Simulation summary

- TiCoNiCu [F-43m]: r²SCAN+rVV10 density of states within about 0.4 eV of the Fermi level 0.537 states/eV per atom
- Y5Si3 [P63/mcm], K replacing Y (15-fold site), 1/20 substitution: PBEsol substitution energy 2.75 eV
- BaZn2Ga6 [P4/mmm], neutral interstitial H, 36-site supercell: HSEsol density of states within about 0.4 eV of the Fermi level 0.278 states/eV per atom
- Rh2CoSb (100) surface [I4/mmm], 3.9 Å thick film: r²SCAN density of states within about 0.2 eV of the Fermi level 0.861 states/eV per atom, spin polarisation near the Fermi level -21.33 %, largest spin moment on one atom 2.201 μB
- LaCoNi [P-6m2], neutral interstitial H, 24-site supercell: vdW-DF2 density of states within about 0.4 eV of the Fermi level 1.100 states/eV per atom
- Co3PdNi2 [P4/mmm]: r²SCAN density of states within about 0.2 eV of the Fermi level 0.748 states/eV per atom, spin polarisation near the Fermi level -61.66 %, largest spin moment on one atom 2.065 μB
- Sc8Te (10-10) surface [P-62m], 14.5 Å thick film: r²SCAN+SOC (remark: doubtful: it includes the strain energy of another functional's geometry) surface energy 1.40 J/m2
- Y2NiGe6 [Amm2], (010) surface, 5.9 Å film: r²SCAN+SOC (remark: doubtful: it includes the strain energy of another functional's geometry) surface energy 1.16 J/m2
- CsAcTe2 (11-20) surface [R-3m], 7.2 Å thick film: PET-OMat-S (machine-learned potential) surface energy 0.40 J/m2
- Cd3Hg4ZnTe8 [Pm], neutral Cd vacancy (site 2 of 3), 32-atom cell, chemical potentials of the pure elements: PBEsol formation energy 2.10 eV
- Pb4CdTe5 [Immm]: HSE06 volume 33.3 Å³/atom
- MoRh3Al2 [P4/mmm], Fe replacing Rh (13-fold site), 1/12 substitution: r²SCAN+rVV10 substitution energy 1.30 eV